First-principles data

alpha-Al2O3 (R-3c), C on Al's site next to N on O's site, charge -1, spin 1/2, about C1 symmetry, nucleus: Al with 5 O at 1.76 to 2.08 Å and 1 N at 1.99 Å, 2.96 Å from the atom with the most spin by PBEsol on HSE06 geometries (remark: this charge is never the stable one) -> ²⁷Al quadrupolar coupling constant -4.93 MHz, ∫(ρ↑ − ρ↓) dV over the atom's Voronoi cell 0.024 electrons
2H-AlN, H_i-C_N pair, charge -1, spin 1/2, about Cs symmetry, nucleus: Al with 4 N at 1.85 to 1.90 Å, 4.06 Å from the atom with the most spin, mean of 2 alike by PBEsol on HSE06 geometries (remark: this charge is never the stable one) -> ²⁷Al quadrupolar coupling constant -2.83 MHz, ∫(ρ↑ − ρ↓) dV over the atom's Voronoi cell 0.006 electrons